Computed values

LDA run on AlIn3N6Sc2 in Cmmm (remark: doubtful) finished: electron band mass = 0.16 m_e
r2SCAN run on Br6HgPdTl2 in C2/m finished: electron band mass = 1.38 m_e